Simulation summary

RhHg2 (P4/mmm), r2SCAN-optimized geometry; r2SCAN + spin-orbit coupling + Boltzmann transport with a constant relaxation time (remark: the same calculation in r2SCAN missed its lab check on Hall coefficients for a constant mean free path; a component's sign depends on the scattering that is assumed); ordinary weak-field Hall coefficient at 295 K (negative if electron-like) (field along a): -1.29 ×10⁻¹⁰ m³/C; ordinary weak-field Hall coefficient at 295 K (negative if electron-like) (field along c): -0.500 ×10⁻¹⁰ m³/C; ordinary weak-field Hall coefficient at 295 K (negative if electron-like) (averaged over directions): -1.03 ×10⁻¹⁰ m³/C
wurtzite AlN with 8.33% Ca and 4.17% Ta on the cation sublattice, fully relaxed, one Al42Ca4Ta2N48 SQS, lowest unconstrained polarization switching pathway found for 48 f.u.; r2SCAN meta-GGA (remark: not checked against measurements); switching barrier: 67.4 meV per formula unit
polar orthorhombic (Pca21) Hf0.5Zr0.5O2 with Zn on 3.12% of the cation sites and compensating vacancies on 1.56% of the O sites, no applied stress, random alloy modelled by one Zr16Hf15ZnO63 SQS, single-domain, axis convention: 1 the longest axis, 3 parallel to P on the fluorite-referenced branch; r2SCAN+rVV10 (remark: not checked against measurements); piezoelectric constant d33: -2.0 pm/V; piezoelectric constant d31: -2.5 pm/V; piezoelectric constant d32: -2.8 pm/V; piezoelectric constant d15: -2.5 pm/V; piezoelectric constant d24: 7.7 pm/V; piezoelectric constant d33,f of a clamped film (along c): -3.61 pm/V
polar orthorhombic (Pca21) ZrO2 with Be on 3.12% of the cation sites and compensating vacancies on 1.56% of the O sites, (001)-oriented film at +2% biaxial strain, single Zr31BeO63 special quasirandom structure; r2SCAN+rVV10; effective coordination number of Be: 3.0; mean bond length of Be: 1.565 Å; effective coordination number of Zr: 6.4; mean bond length of Zr: 2.149 Å; effective coordination number of O: 3.2; mean bond length of O: 2.124 Å
lanthanum- and yttrium-doped Pca2_1 ZrO2 with the two dopants on 6.25% and 6.25% of the cation sites respectively and 3.12% of the O sites vacant for charge compensation, no applied stress, random alloy modelled by one Zr28La2Y2O62 SQS, single-domain, axis convention: 1 the longest axis, 3 parallel to P on the fluorite-referenced branch; r2SCAN+rVV10 (remark: not checked against measurements; the polar phase is strongly distorted); elastic constant C11: 313 GPa; elastic constant C22: 375 GPa; elastic constant C33: 375 GPa; elastic constant C23: 135 GPa; elastic constant C13: 107 GPa; elastic constant C12: 140 GPa
Si dangling bond (backed by three Si) near the interface of HfO2/nitrided SiO2 on Si(001), 0.5 Å into the silicon from its lower (001) interface with SiO2 (interface 4); HISS (remark: one site in one model; the same calculation in HSE06 failed its lab check); transition level above valence band of Si (+1/0): 0.09 eV; transition level above valence band of Si (0/-1): 1.25 eV
Nb (Im-3m), O interstitial (O_{i}), most favorable site, O 6-fold coordinated to Nb, μ_O referenced to H2O consumed and H2 formed; r2SCAN meta-GGA (remark: this method missed its lab check on heats of solution); solution energy (without zero-point energy): -1.85 eV; solution energy (with zero-point energy): -2.07 eV
vacuum-separated HfO2 (100) slab containing 8 cation planes and constructed from the tetragonal structure (space group P42/nmc), orientation given for a 3.6 × 3.6 × 5.2 Å bulk cell, top and bottom each with 1 × (O exchanged for 2 F) per 37 Å²; r2SCAN+rVV10 (remark: not checked against measurements; it may have no barrier to the lower form; only metastable); mean bond length in cation layer 1 (counted from the face with the higher vacuum level): 2.058 Å; mean bond length in cation layer 2 (counted from the face with the higher vacuum level): 2.115 Å; mean bond length in cation layer 3 (counted from the face with the higher vacuum level): 2.166 Å; mean bond length in cation layer 4 (counted from the face with the higher vacuum level): 2.144 Å; mean bond length in cation layer 5 (counted from the face with the higher vacuum level): 2.146 Å; mean bond length in cation layer 6 (counted from the face with the higher vacuum level): 2.128 Å
ZrB2 (P6/mmm), Co_{i} diffusion; optB86b-vdW on r2SCAN geometries (remark: not checked against measurements); migration barrier (within the (001) plane): 1.45 eV; migration barrier (in all three dimensions): 1.72 eV; energy of the true interstitial above the lowest form, where it takes a host atom's site: 0.93 eV; migration barrier as a true interstitial, never resting on a host atom's site: 0.53 eV
amorphous SiO2 surface with an OH density of 4.1 nm⁻², reaction O-H* + Ru(chd)(CO)3 → O-Ru(CO)3(chd·H)* (Ru(chd)(CO)3 = tricarbonyl(1,3-cyclohexadiene)ruthenium) at a full inhibitor layer of butylphosphonic acid (bound by BuPO3H2 + OH* → PC4H10O3* + H2O; 3.4 per nm²), 1.45 nm² supercell; rev-vdW-DF2//r2SCAN+rVV10 (remark: not checked against measurements; from a constrained structure, not a true saddle; one patch of a glass that a learned potential made; the slab has a lower form); transition-state energy (relative to the separated reactants): 4.75 eV; activation barrier (from the adsorbed state): 5.43 eV; shift of the transition-state energy by the inhibitor (inhibited less uninhibited surface, each at its best site): 4.80 eV
single gas-phase pair of neutral Mg and Ca atoms, lowest-energy state found, zero impact parameter, as a function of c.m. collision energy; scalar-relativistic Hartree-Fock (remark: not checked against measurements); distance of closest approach (at 1 eV): 2.838 Å; distance of closest approach (at 3 eV): 2.253 Å; distance of closest approach (at 10 eV): 1.658 Å; distance of closest approach (at 30 eV): 1.273 Å; distance of closest approach (at 100 eV): 0.921 Å; distance of closest approach (at 300 eV): 0.631 Å
orthorhombic (oIII, Pca2_1) Hf0.5Zr0.5O2 with 3.12% of its oxygen sites left vacant without charge compensation, zero stress, single Hf16Zr16O62 SQS cell, homogeneous polarization switching with polar and spacer layers interchanged; DFT-LDA (remark: the same calculation in r2SCAN+rVV10 missed its lab check; real films switch at far lower fields); intrinsic coercive field from the path's steepest slope (forward): 15.4 MV/cm; intrinsic coercive field from the path's steepest slope (backward): 11.4 MV/cm
R3m InGaZnO4 with Si substituted for 4% of the In atoms (4.9×10²⁰ cm⁻³), layered Ga/Zn ordering, periodically repeated neutral impurities, r2SCAN lattice of the pure host crystal, spin-orbit coupling not included; LAK on r2SCAN geometries (remark: the same calculation in HSE06 missed its lab check); theoretical change in the band gap on doping (between the host-like band edges): -0.048 eV
B20 CoSi (P213), Nb on Co's site; RPBE (remark: not checked against measurements); lowest principal value of the elastic dipole (positive if it expands the crystal): 16.5 eV; middle principal value of the elastic dipole (positive if it expands the crystal): 16.5 eV; highest principal value of the elastic dipole (positive if it expands the crystal): 20.7 eV
N-for-O substitution in amorphous In-Ga oxide with 1 In to every 5 Ga, charge +1, as N bonded to an O, with O bonded to Ga at 1.88 Å, Ga at 2.01 Å, and N bonded to Ga at 1.85 Å, Ga at 1.87 Å; r2SCAN meta-GGA (remark: a learned potential made the glass); O-N bond length: 1.497 Å; highest harmonic wavenumber of the defect's atoms, with the host held: 873 cm-1; Bader charge of that O: -0.90 e; Bader charge of that N: -0.94 e
single Cu adatom at a close-packed step on Cu(100) with Si in every other edge site; transition-state theory on RPBE with r2SCAN+rVV10's prefactor (remark: the same calculation in r2SCAN+rVV10 missed its lab check on barriers; the added element's arrangement is assumed); rate per path of hopping on the terrace (25 °C): 6000 s⁻¹; rate per path of hopping on the terrace (100 °C): 350000 s⁻¹; rate per path of hopping on the terrace (250 °C): 3.6e+07 s⁻¹; rate per path of hopping on the terrace (400 °C): 4.7e+08 s⁻¹
reaction Me-amd* → CH3NC(CH3)NCH2* + H* on Ru(0001), Me-amd: N,N'-dimethylacetamidinate; RPBE//rev-vdW-DF2; activation barrier from the adsorbed reactant: 0.51 eV
SiC (P63mc), Ga_Si at a 90° Si-core Shockley partial on the (0001) basal plane, 4H polytype, Burgers vector 1/3⟨1-100⟩, line along ⟨11-20⟩, glide plane (0001), core structure: glide set, with the double-period reconstruction, one defect per 12.3 Å of line; r2SCAN meta-GGA (remark: this method missed its lab check in Si); binding energy to the dislocation (positive if they attract, Fermi level 0.48 eV above the valence band): 1.52 eV; binding energy to the dislocation (positive if they attract, Fermi level 2.4 eV above the valence band): 0.54 eV
gaseous SnMe2I, name: iododimethyltin; ωB97M-V//ωB97X-D3(BJ) (remark: not checked against measurements); vertical ionization energy: 7.65 eV; adiabatic ionization energy: 6.82 eV; adiabatic electron affinity: 2.46 eV
gas-phase reaction Al(CH3)2Cp → Al(cyclo[CCHCHCHCH])(CH3) + CH4; transition-state theory on CCSD(T)//PBE0-D3(BJ) with Lindemann falloff (remark: the same calculation in ωB97M-V missed its lab check on main-group rates); log10 of the rate constant in s⁻¹ (300 °C, in 100 Pa of N2): -13.2
CH3C(CH2)NC(ads) → CH3C(CH)NC(ads) + H(ads) on the Ni(111) surface; harmonic transition-state theory on rev-vdW-DF2 (remark: this method missed its lab check on barriers); log10 of the forward rate constant in s⁻¹ (200 °C): 9.2; log10 of the forward rate constant in s⁻¹ (300 °C): 10.0; log10 of the forward rate constant in s⁻¹ (400 °C): 10.6; log10 of the backward rate constant in s⁻¹ (300 °C, per site at unit coverages): 7.4
amorphous SiO2 on β-Ga2O3(010), O atom (bonded to 1 Si at 1.67 Å and 2 Ga at 1.88 to 1.99 Å; 0.4 Å into the amorphous SiO2 from the interface) in a stack; HSE06 hybrid DFT (remark: one small model of the interface); intrinsic-atomic-orbital (IAO) charge of O (ground state): -0.83 e
Rh(111) with 4.0 Br per nm² on its terrace, etch step *RhBr + *Br → RhBr2(g) (the Rh is an adatom, and takes Br from the terrace), 0.99 nm² cell; rev-vdW-DF2//r2SCAN+rVV10 (remark: not checked against measurements; another form of the site takes a further ligand with no barrier; its electronic state is in doubt; r2SCAN+rVV10's magnetism here may be an artefact); reaction energy (to the adsorbed products, before desorption): -0.35 eV; reaction energy (to the adsorbed product in its lowest form found): -0.44 eV
Co3Si (P63/mmc); rev-vdW-DF2; volume: 10 Å³/atom
pristine monoclinic ZrO2(-111), surface Zr atom (bonded to 6 O, and to Cl of the adsorbate; 1.4 Å below the adsorbate-free surface's top heavy atom; one of 2 alike) beside reacted AlCl3 (split into AlCl2 (on O and Zr) and Cl (on Zr)), θ = 0.75 nm⁻²; PBEsol ΔSCF on r2SCAN+rVV10 geometries (remark: its lab check passed, but had no case like this; its calibration, in a metal, may not carry over; other products may be lower; less sure for a transition metal in a compound); core-level Zr 3d5/2 binding energy (from the vacuum level of the adsorbate-free surface, calibrated to one measured line): 186.42 eV
amorphous InGaZnO4 with a low mass density of 5.24 g cm⁻³, In atom (bonded to 5 O; to 6 O without the defect; 2.87 Å from the defect) at an O vacancy holding one H (charge -1; as H on metal; the missing O was bonded to 2 In and 1 Ga; nearest metals In at 1.6 Å, In at 2.0 Å, In at 2.9 Å, In at 3.5 Å and Ga at 3.5 Å); LAK on r2SCAN geometries (remark: such values missed their lab check, which had only other elements; a learned potential made the glass; metals trap two of the electrons, and in HSE06 such forms are almost never as stable as charge +1); quadrupole coupling C_Q of ¹¹⁵In: 397 MHz
gas-phase dissociative electron attachment e⁻ + SnH3(NMe2) → SnH3 + NMe2⁻; PBE0-D3(BJ)//ωB97X-D3(BJ) (remark: not checked against measurements); thermochemical threshold energy at 0 K: 2.00 eV
TiCl4 adsorbed on freestanding monolayer h-BN, coverage 0.74 × 10¹⁴ cm⁻², molecular state; r2SCAN+rVV10; shortest nonbonded distance from adsorbate Cl to surface B: 3.43 Å; largest change in Ti-Cl bond length on adsorption: 0.002 Å
zinc-blende AlAs (F-43m), F on As's site, neutral, F relaxed off the site, like an interstitial beside a vacancy; r2SCAN meta-GGA; distance from F to Al (the 2 nearest Al among the neighbors of F and of its starting site): 1.87 Å; stretching force constant between F and Al (the 2 nearest Al among the neighbors of F and of its starting site): 4.0 eV/Å²; distance from F to Al (the 3rd to 4th nearest Al among the neighbors of F and of its starting site): 3.20 Å; stretching force constant between F and Al (the 3rd to 4th nearest Al among the neighbors of F and of its starting site): 0.2 eV/Å²
NiSi (Pnma), unsupported 1.79-nm-thick nanosheet with (100) faces, made, 28 atomic layers thick, Si surface and Ni subsurface layers on each side, 0.87 Å apart before relaxation; PBEsol on rescaled r2SCAN geometries; density of states at the Fermi level: 0.473 states/(eV atom)
dissociative ionization of gaseous RuH(CO)2 by electron impact to give RuH(CO) + CO⁺ + 2 e⁻; PBE0-D3(BJ)//ωB97X-D3(BJ) (remark: not checked against measurements); thermochemical threshold energy at 0 K: 15.76 eV
gas-phase dissociative electron attachment e⁻ + MoMeCl3 → MoMeCl2 + Cl⁻; ωB97M-V//ωB97X-D3(BJ) (remark: not checked against measurements); thermochemical threshold energy at 0 K: 0.10 eV